Simulation summary

RPBE//r2SCAN+rVV10 gives the reaction SiH3CH3(g) → SiH3* + CH3* (dissociative adsorption) at the two atoms of one dimer (bare Ge and bare Ge) on 2×1-reconstructed Si(001), otherwise H-terminated (2.36 nm² cell) (remark: r2SCAN+rVV10 missed its lab check on barriers) an activation barrier (from the adsorbed state) of 1.51 eV, a transition-state energy (relative to the separated reactants) of 1.70 eV, a reverse barrier of 2.66 eV and an overall barrier (largest rise from any state to a later one) of 1.70 eV.

HSE06-D3(BJ)//r2SCAN+rVV10 with a ωB97M-V cluster correction predicts that the etch step (*O)3SiH + HCl(g) → (*O)3SiCl + H2(g) (HCl replacing H) on α-cristobalite SiO2(101) with 4.9 Si-H per nm² (1.63 nm² cell) (remark: r2SCAN+rVV10 missed its lab check on barriers) has an activation barrier (from the adsorbed state) of 1.92 eV, a transition-state energy (relative to the separated reactants) of 1.69 eV, a reverse barrier (from the adsorbed products) of 2.68 eV and an overall barrier (largest rise from any state to a later one, desorption included) of 1.92 eV.

rev-vdW-DF2//r2SCAN+rVV10 gives the reaction O-H* + Hf(MeCp)2Me(OMe) → O-Hf(MeCp)2Me* + MeOH (Hf(MeCp)2Me(OMe) = methoxo(methyl)bis(methylcyclopentadienyl)hafnium) on amorphous Al2O3 with 7.2 OH per nm² (2.22 nm² cell) (remark: r2SCAN+rVV10 missed its lab check on barriers; a lower path may exist; includes a rearrangement of the surface; one patch of a glass that a learned potential made; the slab has a lower form) an activation barrier (from the adsorbed state) of 0.65 eV.

rev-vdW-DF2//r2SCAN+rVV10 predicts that the reaction NMe2* + H* → HNMe2 (ligand's removal by adsorbed hydrogen; following HNMe2 → NMe2* + H*) on bare Ru(0001) facet (1.01 nm² cell) (remark: not checked against measurements) has an activation barrier of 1.35 eV, a reverse barrier (from the adsorbed products) of 1.12 eV and an overall barrier (largest rise from any state to a later one, desorption included) of 1.62 eV.

ωB97M-V//r2SCAN+rVV10 with a CCSD(T) cluster correction predicts that the reaction SnH3* → SnH* + H2(g) (elimination from an adsorbed fragment; the group's H leaves with one of its own H atoms) at the two atoms of one dimer (Si-SnH3 and Si-H) on 2×1-reconstructed Si(001), otherwise H-terminated (2.36 nm² cell) (remark: not checked against measurements; a higher saddle may lie on the way; a lower path may exist; the surface rearranged as it relaxed) has an activation barrier of 1.49 eV and a reverse barrier (from the adsorbed products) of 0.94 eV.

r2SCAN+rVV10 predicts that the reaction O-H* + HfCp2Cl2 → O-Hf(C5H5)2Cl* + HCl (first ligand exchange) on hydroxylated monoclinic HfO2(-111), with 2.3 terminal OH and 2.3 bridging OH per nm² (1.31 nm² cell) (remark: this method missed its lab check on barriers; a higher saddle may lie on the way; a lower path may exist; no saddle was found; the reference surface relaxed to a lower form; the surface rearranged as it relaxed) has an activation barrier (from the start of the path) of 1.70 eV.

optB88-vdW//r2SCAN+rVV10 gives the reaction Cl* + BuSH → SBu* + HCl (BuSH = butanethiol) on (0001) face of beta-Si3N4 with a mixed termination of 6.0 Cl and 6.0 NH per square nanometre (1.50 nm² cell) (remark: r2SCAN+rVV10 missed its lab check on barriers) an activation barrier (from the adsorbed state) of 1.82 eV and a transition-state energy (relative to the separated reactants) of 1.32 eV.

optB88-vdW//r2SCAN+rVV10 predicts that the reaction W(CO)6 → W(CO)5* + CO* on bare W(110) (1.13 nm² cell) (remark: r2SCAN+rVV10 missed its lab check on barriers; a lower path may exist; other bonds change too; the adsorbed molecule has a nearly broken bond) has an activation barrier (from the adsorbed state) of 0.18 eV.

ωB97M-V//r2SCAN+rVV10 predicts that the reaction O-H* + HfCl4 → O-HfCl3* + HCl (first ligand exchange) on hydroxylated monoclinic ZrO2(-111), with 4.5 bridging OH per nm² (1.33 nm² cell) (remark: r2SCAN+rVV10 missed its lab check on barriers; a more strongly bound state lies off this path) has an activation barrier (from the adsorbed state) of 1.00 eV.

RPBE//r2SCAN+rVV10 predicts that the reaction CH3* + H* → CH4(g) (recombinative desorption) at the two atoms of one dimer (In-CH3 and P-H) on otherwise clean InP(001) with the (2×4) mixed-dimer reconstruction (2.77 nm² cell) (remark: r2SCAN+rVV10 missed its lab check on barriers) has an activation barrier of 1.57 eV and a reverse barrier (from the adsorbed products) of 1.93 eV.

HSE06-D3(BJ)//r2SCAN+rVV10 predicts that the reaction CH3* + H* → CH4(g) (recombinative desorption) at two neighbouring top atoms (Si-CH3 and Si-H) on otherwise H-terminated 4H-SiC(0001) (0.98 nm² cell) (remark: r2SCAN+rVV10 missed its lab check on barriers; a spin crossing wasn't calculated) has an activation barrier of 3.48 eV and a reverse barrier (from the adsorbed products) of 0.11 eV.

rev-vdW-DF2//r2SCAN+rVV10 gives the reaction [C2H3O2]* + Hf(NMe2)4 → NMe2* + [C2H3O2]Hf(NMe2)3* (Hf(NMe2)4 = tetrakis(dimethylamido)hafnium) at a full inhibitor layer of acetic acid (bound by AcOH → C2H3O2* + ½ H2; 5.6 per nm²), less one molecule per cell, on bare TiN(100) surface (1.78 nm² cell) (remark: not checked against measurements; its electronic state is in doubt) an activation barrier (from the adsorbed state) of 1.20 eV.